crystal & symmetry & system & method & result \\
\hline
bcc Ta & - & +1% equibiaxial strain in (001), other strain components zero & r2SCAN & basal-plane ρλ 4.470 10⁻¹⁶ Ω m²; c-axis resistivity–mean free path product 4.333 10⁻¹⁶ Ω m²; strain energy E$_{s}$ 4.992 meV per atom; average in-plane normal stress (+ tensile, − compressive) 4.199 GPa \\
InAlN2 & R-3m & - & PBEsol & bulk modulus K 214 GPa \\